First-principles data

1. Q³ α-cristobalite SiO2(101) surface (4.9 SiOH nm⁻²), band of the symmetric Ru-C stretch of CH bonded to two C and Ru (one mode per cell) at the reacting site before the step O-Ru(C5H5)* + H2O → O-Ru(OH)* + CpH (earlier: RuCp2 binds at O-H and loses Cp as CpH), 1.6 nm² per periodic cell: PBEsol mean internuclear distance r of the bonds taking part in the stretch 2.103 Å
2. reaction Ni(CH2CHCH2)(Cp)* → Ni(CH2CHCH)(Cp)* + H* on Si-terminated NiSi2(111) precovered with 5.2 CH3 per nm², slab cell with a surface area of 1.15 nm²: optB88-vdW//rev-vdW-DF2 (remark: the same calculation in rev-vdW-DF2 missed its lab check on clean surfaces' barriers; it binds differently on the clean surface) change in apparent activation energy relative to the clean surface, both measured from the gas phase 0.82 eV
3. gas-phase adduct of Hf(CH3O)(OH)3 with H2O preceding protonolysis to Hf(OH)4 and CH3OH, singlet spin state: ωB97X-D3(BJ) r(H–O) for the bond made in the reaction 2.19 Å, MBO of the H–O bond that forms in the reaction 0.02
4. Ni2Si in Pnma, Be on Ni's site, the lowest of the inequivalent sites, rich limits set by the pure elements or spontaneous vacancies, ignoring other compounds: PBEsol on r2SCAN geometries (remark: not checked against measurements) Be impurity formation energy in the Ni-rich limit, referenced to bulk Be 0.78 eV, Be impurity formation energy in the Si-rich limit, referenced to bulk Be -0.15 eV
5. the gas-phase dissociative electron attachment e⁻ + Mg(NEtMe)2 → Mg(NEtMe)⁻ + NEtMe: r2SCAN-D4//ωB97X-D3(BJ) (remark: not checked against measurements) 0 K thermochemical threshold energy 1.72 eV
6. interphase-boundary diffusion of H along coincidence-matched Ru(0001)/N-terminated TiN(111), 16:13 lattice match, 13.9° rotation, strains of 0.3% and 0.3% in TiN: r2SCAN (remark: this method missed its lab check; an idealized interface) segregation energy, E_seg, with respect to the most stable bulk site in Ru (negative for attraction) 0.03 eV
7. Sn segregated to the coincidence interface between Cu(001) and TiN(001), solute coverage 1 atom per 0.83 nm², 13:9 coincidence cell, 33.7° rotation, TiN strained 1.5% and 1.5%: RPBE (remark: the same calculation in r2SCAN missed its lab check; an idealized interface, with no sites tried inside the TiN) Rice-Wang strengthening energy per solute atom (positive = strengthening, negative = embrittling), solute remaining on the TiN surface 0.87 eV
8. Be diffusion along the Σ11 [1-10] symmetric tilt boundary with a (113) boundary plane in fcc Rh: r2SCAN (remark: this method missed its lab check) migration energy of the substitutional beryllium–rhodium vacancy complex along [1-10] 1.09 eV, migration energy of the substitutional beryllium–rhodium vacancy complex along [33-2] 1.33 eV, migration activation energy E_m of interstitial(cy) Be parallel to [1-10] 2.43 eV, migration activation energy E_m of interstitial(cy) Be parallel to [33-2] 2.79 eV